monoclinic InBiS₃ in P2₁/m by r²SCAN+rVV10 (remark: with spin-orbit coupling) -> E_hull (compound itself excluded from the hull) 33 meV/atom
trigonal Au₃RbSe₂ in P3̄m1 by r²SCAN+rVV10 (remark: with spin-orbit coupling) -> E_hull (compound itself excluded from the hull) 49 meV/atom
NaCl-type tin arsenide by r2SCAN (remark: with spin-orbit coupling) -> E_hull (compound itself excluded from the hull) 33 meV/atom
SrAl2Te2Se2 in Cccm by r²SCAN+rVV10 -> E_hull (compound itself excluded from the hull) 20 meV/atom, cohesive energy of the solid 4.05 eV/atom
rhombohedral BiAlO3 in R3c by r²SCAN+rVV10 (remark: with spin-orbit coupling) -> E_hull (compound itself excluded from the hull) 38 meV/atom
tetragonal SnHgCuAgSe₄ in I4̄ by r²SCAN+rVV10 -> E_hull (compound itself excluded from the hull) 8 meV/atom, cohesive energy of the solid 3.09 eV/atom
cubic Au₁₆RuY₁₅ in Fm3̄m by r2SCAN (remark: with spin-orbit coupling) -> E_hull (compound itself excluded from the hull) 98 meV/atom
tetragonal SnCdCuAgSe₄ in I4̄ by r2SCAN -> E_hull (compound itself excluded from the hull) -2 meV/atom, cohesive energy of the solid 3.09 eV/atom
triclinic BiP₅ in P1̄ by r²SCAN+rVV10 (remark: with spin-orbit coupling) -> E_hull (compound itself excluded from the hull) 63 meV/atom
tetragonal Au₂SrSe₂ in I4₁/amd by r2SCAN (remark: with spin-orbit coupling) -> E_hull (compound itself excluded from the hull) 57 meV/atom
hexagonal CrTi₂B₆ in P6/mmm by r2SCAN -> E_hull (compound itself excluded from the hull) 13 meV/atom, DOS(E_F) 0.24 per eV per atom
monoclinic TcSn₁₆Ca₇O₃₂ in Cm by r2SCAN (remark: with spin-orbit coupling) -> E_hull (compound itself excluded from the hull) 141 meV/atom
cubic BiPd₆Sc in Fm3̄m by r2SCAN (remark: with spin-orbit coupling) -> E_hull (compound itself excluded from the hull) 46 meV/atom
CdSn2As2 in R-3m by r²SCAN+rVV10 (remark: with spin-orbit coupling) -> E_hull (compound itself excluded from the hull) 43 meV/atom
hexagonal PbZr₆Mg in P6̄m2 by r2SCAN (remark: with spin-orbit coupling) -> E_hull (compound itself excluded from the hull) 31 meV/atom
tetragonal Hf₂SiAsTe₂ in P4̄m2 by r²SCAN+rVV10 (remark: with spin-orbit coupling) -> E_hull (compound itself excluded from the hull) 43 meV/atom
tetragonal Bi₂ZnCa in P4/nmm by r2SCAN (remark: with spin-orbit coupling) -> E_hull (compound itself excluded from the hull) 62 meV/atom
orthorhombic Al₂Ir in Pnma by r2SCAN (remark: with spin-orbit coupling) -> E_hull (compound itself excluded from the hull) 41 meV/atom
monoclinic InRb₂Ge₄As₇ in Cm by r²SCAN+rVV10 -> E_hull (compound itself excluded from the hull) -1 meV/atom
monoclinic TiCuTe₂ in P2₁/m by r2SCAN (remark: with spin-orbit coupling) -> E_hull (compound itself excluded from the hull) 31 meV/atom
Pt5GaSi in P4/mmm by r2SCAN (remark: with spin-orbit coupling) -> E_hull (compound itself excluded from the hull) 31 meV/atom
monoclinic PbSr₂TeO₆ in C2/m by HSE06 (remark: with spin-orbit coupling) -> E_hull (compound itself excluded from the hull) 45 meV/atom
tetragonal Bi₂Sc₄O in I4/mmm by r²SCAN+rVV10 (remark: with spin-orbit coupling) -> E_hull (compound itself excluded from the hull) 103 meV/atom
rhombohedral Hf₄AgN₃ in R3̄m by r2SCAN (remark: with spin-orbit coupling) -> E_hull (compound itself excluded from the hull) 71 meV/atom
tetragonal Bi₂SnGa₄Te in I4̄2m by r²SCAN+rVV10 (remark: with spin-orbit coupling) -> E_hull (compound itself excluded from the hull) 41 meV/atom
orthorhombic Bi₂PtSr₃ in Pnma by r²SCAN+rVV10 (remark: with spin-orbit coupling) -> E_hull (compound itself excluded from the hull) 54 meV/atom
triclinic AlIn₆Bi₁₇O₃₆ in P1 by r²SCANh (remark: with spin-orbit coupling) -> E_hull (compound itself excluded from the hull) 87 meV/atom
monoclinic Sn₇Au₅ in C2/m by r²SCAN+rVV10 (remark: with spin-orbit coupling) -> E_hull (compound itself excluded from the hull) 73 meV/atom
tetragonal Pt₈Y in I4/mmm by r2SCAN (remark: with spin-orbit coupling) -> E_hull (compound itself excluded from the hull) 59 meV/atom
tetragonal Pt₅ZrAs in P4/mmm by r2SCAN (remark: with spin-orbit coupling) -> E_hull (compound itself excluded from the hull) 45 meV/atom
monoclinic CdAg₂SiTe₂Se₂ in C2 by r2SCAN (remark: with spin-orbit coupling) -> E_hull (compound itself excluded from the hull) 51 meV/atom
tetragonal Bi₈Ni₃Gd₄ in P4̄m2 by r2SCAN (remark: with spin-orbit coupling) -> E_hull (compound itself excluded from the hull) 55 meV/atom